Computed values

Formula & Symmetry & Case & Functional & Remark & Result \\
\hline
silicon–carbon bond scission by the HF$_2$⁻ ion in water for SiC or SiCO modeled as the cluster Si(OH)$_3$-C(SiH$_3$)$_3$ & - & 3 further explicit waters, etchant at 1 mol/L, associative path & PBE0-D3(BJ)/SMD//B3LYP-D4 & this method missed its lab check & Gibbs energy of the reactant complex relative to the separated reactants (25 °C) 3.4 kJ/mol; Gibbs energy of the first transition state relative to the separated reactants (Si-F forms, 25 °C) 60.3 kJ/mol; Gibbs energy of the first intermediate relative to the separated reactants (adduct, 25 °C) 37.3 kJ/mol; Gibbs energy of the second transition state relative to the separated reactants (Si-C breaks, 25 °C) 81.8 kJ/mol; Gibbs energy of the second intermediate relative to the separated reactants (with the bond broken and a new group on the center, 25 °C) 50.5 kJ/mol; Gibbs energy of the product complex relative to the separated reactants (25 °C) -72.9 kJ/mol \\
Mo(110)-(2×1) with 0.5 ML of O in threefold hollow sites & - & surface O atom (bonded to 3 Mo, and to Hf of the adsorbate; 0.2 Å above the adsorbate-free surface's top heavy atom; one of 2 alike) beside intact adsorbed HfCp(NMe2)3, coverage 0.89 per nm² & r²SCAN ΔSCF on r²SCAN+rVV10 geometries & its lab check passed, but had no case like this; at best metastable, as a reacted form is lower & core-level O 1s binding energy (from the Fermi level, calibrated to one measured line) 530.41 eV \\
H interstitial in amorphous In-Zn-O (In:Zn = 1:2) & - & 156-atom sample no. 6 & HSE06 (relaxed in HSE06) + transition-state theory with r²SCAN prefactors & a learned potential made the glass; the activation energy is too high, to judge by measurements & log10 of the defect's diffusivity in cm²/s (charge +1, at 100 °C) -17.5; log10 of the defect's diffusivity in cm²/s (charge +1, at 200 °C) -13.9; log10 of the defect's diffusivity in cm²/s (charge +1, at 300 °C) -11.6; log10 of the defect's diffusivity in cm²/s (charge +1, at 400 °C) -9.9 \\
freestanding (110)-oriented monoclinic HfO$_2$ (P21/c) thin film with a thickness of 8 cation layers & - & with 1 NH3 taken up on each face per 38 Å² cell & r²SCAN+rVV10 & not checked against measurements & mean cation Bader charge in cation layer 1 (counted from the surface, mean of both faces) 2.58 e; mean cation Bader charge in cation layer 2 (counted from the surface, mean of both faces) 2.64 e; mean cation Bader charge in cation layer 3 (counted from the surface, mean of both faces) 2.65 e; mean cation Bader charge in cation layer 4 (counted from the surface, mean of both faces) 2.65 e \\
low-density a-InGaZnO$_4$ (ρ = 5.53 g/cm³) & - & H atom (of a hydroxyl; nearest O at 0.981 and 2.05 Å; its O has Ga at 2.03 Å (which has 5 O), In at 2.08 Å (4 O)) at interstitial H (charge +1; as a hydroxyl; nearest metals Ga at 2.4 Å, In at 2.7 Å, Ga at 2.8 Å, Zn at 2.9 Å and In at 3.5 Å) & HSE06 on r²SCAN geometries & such values missed their lab check, which had only other elements; a learned potential made the glass & quadrupole coupling C_Q of ²H 0.253 MHz; field-gradient asymmetry η 0.10 \\
gaseous Ni(CO)2(OH2) & - & name: aquadicarbonylnickel & r²SCAN-D4//ωB97X-D3(BJ) & not checked against measurements; the double hybrid and the other functionals disagree & vertical ionization energy 7.87 eV; adiabatic ionization energy 7.44 eV; adiabatic electron affinity (the anion is in loosely held pieces) 0.53 eV; anion vertical detachment energy (the anion is in loosely held pieces) 1.38 eV \\
H-transfer step from adsorbed COH to the Rh(111) surface, COH* → CO* + H* & - & - & rev-vdW-DF2 & this method missed its lab check & activation barrier from the adsorbed reactant 0.99 eV \\
cubic strontium titanium oxide & Pm$\bar{3}$m & cubic perovskite structure, in tension along [100], other stresses relaxed & RPBE & in r2SCAN the structure is unstable, or nearly so, even before it's strained & true tensile stress (at 1% tensile strain) 2.25 GPa; true tensile stress (at 2.5% tensile strain) 5.23 GPa; true tensile stress (at 5% tensile strain) 9.21 GPa; true tensile stress (at 7.5% tensile strain) 12.3 GPa; true tensile stress (at 10% tensile strain) 14.5 GPa; true tensile stress (at 12.5% tensile strain) 16.1 GPa \\
C DB backed by three Si atoms near the 4H-SiC(0001)/Al$_2$O$_3$ interface & - & 1.1 Å into the 4H-SiC from interface 2, the C face, (000-1), of 4H-SiC against Al2O3 & TASK & one site in one model; the same calculation in HSE06 failed its lab check & effective correlation energy U (charge 0) 1.14 eV \\
the Σ3 (110) twist grain boundary in CsCl-type NiAl & - & - & r²SCAN + Landauer transport & this method missed its lab check on pure metals' clean boundaries & specific resistance 0.463 fΩ m²; mean electron reflection probability 32.3 %; Landauer conductance per area 0.6972 ×10¹⁵ S/m² \\
4H-carborundum & - & O interstitial defect, 4H polytype, charge -2, atom: O with 4 Si at 1.77 to 1.79 Å and 2 C at 2.31 Å, part of the defect & PBEsol ΔSCF on r²SCAN geometries & such values missed their lab check & core-level O 1s binding-energy shift (relative to O on C's site at charge +2) -4.28 eV \\
gas-phase dissociative electron attachment e⁻ + InMe2(CH2tBu) → InMe(CH2tBu)⁻ + CH3 & - & - & r²SCAN-D4//ωB97X-D3(BJ) & not checked against measurements & thermochemical threshold energy at 0 K 1.15 eV \\
[Co(C$_2$H$_8$N$_2$)(H$_2$O)$_4$]²⁺ = [Co(C$_2$H$_8$N$_2$)(OH)(H$_2$O)$_2$]⁺ + H$_2$O + H⁺ (aqueous) & - & ligand, in any protonation state: ethylenediamine & ωB97M-V/C-PCM//B3LYP-D4 with no outer waters and a literature proton hydration energy & the same calculation in ωB97M-V/SMD missed its lab check & pKa at 25 °C 9.6 \\
monoclinic hafnium zirconate & Pc & Zr vacancy, polar orthorhombic phase, Hf and Zr in alternate (001) planes, charge -1, spin 1/2, about C1 symmetry, nucleus: Hf with 7 O at 2.06 to 2.38 Å, 3.23 Å from the atom with the most spin & r²SCAN on HSE06 geometries & the state is in doubt & net spin on the atom (in its Voronoi cell) -0.003 electrons \\
polar orthorhombic (Pca2_1) Hf$_{0.5}$Zr$_{0.5}$O$_2$, Y on 12.5% of cation sites, Ti on 6.25% of cation sites, compensating O vacancies on 3.12% of O sites & - & stress-free, one quasi-random Hf13Zr13Y4Ti2O62 cell, single domain, axis 1 the long one and 3 along the polarization as counted from fluorite & DFT-r2SCAN & not checked against measurements & elastic constant C44 72 GPa; elastic constant C55 64 GPa; elastic constant C66 84 GPa \\
nitrogen substituting for oxygen in amorphous indium gallium zinc oxide (In:Ga:Zn = 3:1:2) & - & at an O site originally bonded to Ga at 1.80 Å, In at 2.07 Å, In at 2.24 Å & HSE06 (relaxed in HSE06) & a learned potential made the glass; not checked against measurements, and a related check on crystals missed; one site in one model & transition level below conduction band (+1/0) 0.14 eV; transition level below conduction band (0/-1) 0.55 eV; transition level above valence band (+1/-1) 1.94 eV; transition level above valence band (+1/0) 2.15 eV; transition level above valence band (0/-1) 1.73 eV \\
gaseous TaCl(NH2)⁺ & - & cation of: amidochlorotantalum & ωB97M-V//ωB97X-D3(BJ) & a ground state's spin is unsure & ground-state spin multiplicity 3 \\
C$_2$H$_4$* dissociation to CH$_2$CH* + H* on the RhAl(110) surface exposing both Al and Rh & - & - & RPBE//rev-vdW-DF2 & - & activation barrier from the adsorbed reactant 0.86 eV; energy of the transition state relative to the gas-phase reactant 0.40 eV \\
gas-phase dissociative electron attachment e⁻ + SnH3Me → SnH2Me + H⁻ & - & - & PBE0-D3(BJ)//ωB97X-D3(BJ) & not checked against measurements & thermochemical threshold energy at 0 K 2.53 eV \\
clean Si(001)-2x1, Ge top layer & - & reaction Ge2H6(g) → GeH3* + GeH3* (dissociative adsorption; the two halves go to facing atoms of two dimer rows) at whichever two nearby dimer atoms give the lowest path (bare Ge and bare Ge), 2.36 nm² cell & transition-state theory on r²SCAN+rVV10 & this method missed its lab check on barriers & log10 of the rate of crossing the barrier in s⁻¹ (from the gas at 1 Torr, per free site, 400 °C) 0.9; log10 of the rate of crossing the barrier in s⁻¹ (from the gas at 1 Torr, per free site, 600 °C) 1.1; log10 of the rate of crossing the barrier in s⁻¹ (from the gas at 1 Torr, per free site, 800 °C) 1.3; log10 of the rate of crossing the barrier in s⁻¹ (from the gas at 1 Torr, per free site, 1000 °C) 1.4; log10 of the rate constant of crossing the barrier in s⁻¹ (from the adsorbed state, 400 °C) 7.5; log10 of the rate constant of crossing the barrier in s⁻¹ (from the adsorbed state, 600 °C) 8.6 \\
BiSbTe3 & P2/m & La on Bi's site, an ordered alloy & DD-RSH-CAM & this method missed its lab check & only stable charge 0.00 e \\
paired Al_Zr and V_O at the 180° DW on (010) in o-ZrO$_2$ (Pca2_1) & - & with the tetragonal pattern kept and the polar layers in register, charge +1, defect at (0, 0, 0) and (-0.25, -0.25, 0.25) of the non-polar parent's cell, 3-fold O site, one defect per 54 Å² of wall & HSE06 on r²SCAN+rVV10 geometries & not checked against measurements; the wall slides freely from some places; uncorrected for its images' field, which can attract the wall & binding energy to the wall (positive if they attract) 1.039 eV \\
water attack facilitated by H$_3$PO$_4$(aq) on the SiN_x model cluster Si(NH$_2$)$_2$F-N(SiH$_3$)$_2$ with rupture of the Si–N bond & - & 3 further explicit waters, etchant at 1 mol/L, associative path & ωB97M-V/SMD//B3LYP-D4 & this method missed its lab check & electronic energy of the third intermediate relative to the separated reactants (adduct) -129.6 kJ/mol; electronic energy of the fourth transition state relative to the separated reactants (Si-O forms) -120.5 kJ/mol; electronic energy of the fourth intermediate relative to the separated reactants (adduct) -143.9 kJ/mol; electronic energy of the fifth transition state relative to the separated reactants (H transfer) -135.5 kJ/mol; electronic energy of the fifth intermediate relative to the separated reactants (adduct) -137.5 kJ/mol; electronic energy of the sixth transition state relative to the separated reactants (H transfer) -109.7 kJ/mol \\
dissociation of AlF⁺ into Al and F⁺ in the gas phase & - & - & ωB97M-V//ωB97X-D3(BJ) & not checked against measurements & dissociation energy at 0 K 14.69 eV \\
trigonal divanadium nitride & P$\bar{3}$1m & Ru solute, rich limits set by the pure elements or spontaneous vacancies, ignoring other compounds & optB86b-vdW on r²SCAN geometries & not checked against measurements & equilibrium activation energy of diffusion as an interstitial, from its most stable site (V-rich) 4.57 eV; equilibrium activation energy of diffusion as an interstitial, from its most stable site (N-rich) 6.22 eV \\
a-In-Ga-O (cation ratio In:Ga = 3:1) & - & O atom (bonded to 4 In at 2.18 to 2.31 Å) (the higher in coupling of 2 such), defect-free, quenched sample 2 & HSE06 on r²SCAN geometries & such values missed their lab check; a learned potential made the glass & quadrupole coupling C_Q of ¹⁷O -2.78 MHz \\
gas-phase reaction e + NbBr$_2$ → NbBr + Br⁺ + 2e & - & - & CCSD(T)//ωB97X-D3(BJ) & not checked against measurements & thermochemical threshold energy at 0 K 16.12 eV \\
freestanding (110)-oriented monoclinic ZrO$_2$ (P21/c) thin film with a thickness of 8 cation layers & - & with 1 H2O taken up on each face per 39 Å² cell & PBEsol on r²SCAN+rVV10 geometries & not checked against measurements; sensitive to the arrangement of H & magnitude of the difference between its faces' vacuum levels 0.00 eV \\
initially bare Cu(100), after adsorbing 7.9 Br per nm² & - & 1.01 nm² cell & r²SCAN+rVV10 & - & mean Bader charge before the modification (surface Cu bonded to 2 Br of the added atoms) -0.02 e; mean Bader charge after the modification (surface Cu bonded to 2 Br of the added atoms) 0.21 e; mean length of the intact back bonds to Cu before the modification (surface Cu bonded to 2 Br of the added atoms) 2.499 Å; mean length of the intact back bonds to Cu after the modification (surface Cu bonded to 2 Br of the added atoms) 2.518 Å \\
surface-fluorinated α-Al$_2$O$_3$(0001) bearing 15.3 bridge-bonded F per nm² & - & surface Al atom (bonded to 2 F and 3 O, and to Si of the adsorbate; 0.7 Å below the adsorbate-free surface's top heavy atom) beside reacted SiH2 (turned into FH2Si (with F from the slab, on Al)), coverage 0.73 per nm² & r²SCAN on r²SCAN+rVV10 geometries & other products may be lower & Bader charge of Al (ground state) 2.40 e; Bader charge of Al (with the core hole, counting its charge) 2.10 e \\
Cl⁻-mediated splitting of Al(OH)$_2$(H$_2$O)-NHAl(OH)$_2$(H$_2$O) (AlN model cluster) at its Al–N bond under aqueous conditions & - & 3 further explicit waters, etchant at 1 mol/L, a path on which the metal first binds the new group & PBE0-D3(BJ)/SMD//B3LYP-D4 & this method missed its lab check; the metal has fewer neighbors than in many solids, so may react far more easily than its film; the metal may hold too few waters; ωB97M-V's barriers on metals are below measured ones; forms with a further bridge, which can be much lower, were left out & Gibbs energy barrier at 25 °C (largest rise from the reactants or any minimum reached first) 58.4 kJ/mol; log10 of the Eyring rate per bond in s⁻¹ (25 °C, 1 mol/L of etchant) 2.6 \\
non-crystalline In–Ga–Zn oxide with [In]:[Ga]:[Zn] = 1:2:1 & - & Ga atom (bonded to 4 O; 3.51 Å from the defect) at an O vacancy (charge 0; the missing O was bonded to 1 In, 1 Ga and 1 Zn; nearest metals Ga at 1.6 Å, Zn at 1.8 Å, In at 2.0 Å, Zn at 3.4 Å and Ga at 3.5 Å) & HSE06 on r²SCAN geometries & such values missed their lab check; a learned potential made the glass & quadrupole coupling C_Q of ⁷¹Ga 7.4 MHz \\